Simulation summary

At the r2SCAN+rVV10 level, a Ga atom (bonded to 3 F, and to O of the surface) of intact adsorbed GaF3 on hydroxylated α-cristobalite SiO₂(101) (single silanols, 4.9 OH/nm²) (coverage 0.61 per nm²) shows a minimum Ga–F bond length of 1.73 Å, a largest bonded Ga–F distance of 1.76 Å, a Ga–O bond length to the surface of 1.97 Å and a height above the topmost non-hydrogen atom of the adsorbate-free surface of 1.6 Å.